formula	symmetry	case	theory	remark	result
trigonal Li2Nb2Se3S	P3m1	under uniaxial strain of -1.5% in the [11-20] direction	DFT (PBEsol)	-	lowest zone-center optical phonon frequency (negative if imaginary) 48.89 cm^-1
3R-MoS2	R3m	-	DFT-LDA	-	lowest zone-center optical phonon frequency (negative if imaginary) 291.4 cm^-1
WPtAl	P4/nmm	-	DFT (PBEsol)	-	calculated VBM–CBM gap 0.00 eV
monoclinic In3AlSe6	Cm	-	HSE06+D3(BJ)	-	volume per atom 24.6 Å^3/atom
CsAlTe2	C2	-	DFT (PBEsol)	without LO-TO splitting	top zone-centre optical mode 364 cm^-1
Ca2Pd3Sb	R-3m	-	MACE-MPA-0 (machine-learned potential)	without LO-TO splitting	top zone-centre optical mode 202 cm^-1
AgCuSi	F-43m	-	SevenNet-l3i5 (machine-learned potential)	-	polycrystalline shear modulus in the Voigt-Reuss-Hill approximation 26.53 GPa; Young's modulus E in the Hill approximation 73.28 GPa; c11 134.6 GPa; c12 86.51 GPa; c44 28.33 GPa; ν_VRH 0.381
orthorhombic MgCdZn3Te5	Imm2	-	HSE06 hybrid DFT	-	calculated VBM–CBM gap 2.16 eV
spinel CuGa2O4	Fd-3m	-	DFT (PBEsol)	-	lowest zone-center optical phonon frequency (negative if imaginary) 122.9 cm^-1
trigonal CdZnS2	P3m1	under biaxial strain of +2% in the (0001) plane, other dimensions fixed	DD-PBE0	-	calculated direct band gap 2.438 eV
orthorhombic VFeRhPt	Pmmm	ε = +1% along [001], all other strain components zero	DFT (PBEsol)	doubtful	mean density of states in a window of roughly ±0.2 eV centred on EF 0.565 states/eV per atom; average electron speed at the Fermi level 3.577 10⁵ m/s; spin polarization P close to the Fermi level -55.08 %; maximum site-projected spin moment 2.546 μ_B; strain energy 1.456 meV per atom; σ (uniaxial, tension positive) 3.488 GPa
BeMgZn2S4	P-42m	-0.5% biaxial strain in the (100) plane	DFT (PBEsol)	-	strain energy 0.277 meV per atom; mean in-plane stress σ∥ (positive = tensile) -0.479 GPa